DFT results

Within PBEsol+D3, a CuInS₂(100) slab (#62) (12.8 Å film) is found to have an ionisation energy of 5.72 eV. Experimentally, CuInS2 (I-42d) has an ionisation energy of 5.05 eV.